Compound & Space group & Case & Theory & Total energy per atom referenced to zero strain [meV per atom] & Mean biaxial stress (tension positive) [GPa] \\
\hline
ordered Ba0.5Sr0.5HfO3 & Fm-3m, no. 225 & (001) plane strained biaxially by -3.6%, remaining dimensions unchanged & MACE-MPA-0+D3(BJ) (machine-learned potential) & 54.85 & -18.88 \\